Computed values

According to BEEF-vdW, GaAl5N5Sb (P3m1) has a DOS within ~0.4 eV of E_F of 0.096 states/eV per atom.